First-principles data

Q: What does transition-state theory on rev-vdW-DF2//r²SCAN+rVV10 give for the reaction O-H* + O-InMe2* → (O)2InMe* + CH4 (later ligand exchange; following O-H* + InMe3 → O-InMe2* + CH4; the grafted In is bonded to one O of the surface) on amorphous SiO$_{2}$ with 4.1 OH/nm² (in-plane supercell area 1.45 nm²) (remark: r2SCAN+rVV10 missed its lab check on barriers; one patch of a glass that a learned potential made)?
A: The log10(k/s⁻¹) at 100 °C is 0.9, the log10(k/s⁻¹) at 200 °C is 3.4, the log10(k/s⁻¹) at 300 °C is 4.9 and the log10(k/s⁻¹) at 400 °C is 6.1.

Task: estimate the transition-state theory on RPBE//r²SCAN+rVV10 result for the reaction AsH2* + H* → AsH* + H2(g) (elimination from an adsorbed fragment; the group's H leaves with the other site's H) at the two atoms of one dimer (Ge-AsH2 and Ge-H) on otherwise H-covered Si(001) with a (2×1) reconstruction (in-plane supercell area 2.36 nm²) (remark: not checked against measurements; a spin crossing wasn't calculated).
Answer: log10(k/s⁻¹) at 400 °C 2.3, log10(k/s⁻¹) at 600 °C 5.0, log10(k/s⁻¹) at 800 °C 6.8 and log10(k/s⁻¹) at 1000 °C 8.0

Q: What does transition-state theory on r²SCAN+rVV10 give for the reaction AsH3(g) → AsH2* + H* (dissociative adsorption) at two bonded surface atoms (bare Si and bare Si) on H/Si(110) surface, H-covered everywhere but the reaction site (in-plane supercell area 1.25 nm²) (remark: this method missed its lab check on barriers)?
A: The log10 k (s⁻¹) for barrier crossing from the adsorbed state, 1000 °C is 11.5.

Q: What does transition-state theory on ωB97M-V//r²SCAN+rVV10 give for the reaction N-H* + SiH2(NHtBu)2 → N-SiH2(NHtBu)* + tBuNH2 (first ligand exchange) on β-Si$_{3}$N$_{4}$(0001) terminated with 6.0 NH$_{2}$ and 6.0 NH groups per nm² (in-plane supercell area 1.50 nm²) (remark: r2SCAN+rVV10 missed its lab check on barriers)?
A: The log10 k (s⁻¹) for barrier crossing from the adsorbed state, 100 °C is -8.2, the log10 k (s⁻¹) for barrier crossing from the adsorbed state, 200 °C is -3.9, the log10 k (s⁻¹) for barrier crossing from the adsorbed state, 300 °C is -1.1 and the log10 k (s⁻¹) for barrier crossing from the adsorbed state, 400 °C is 0.9.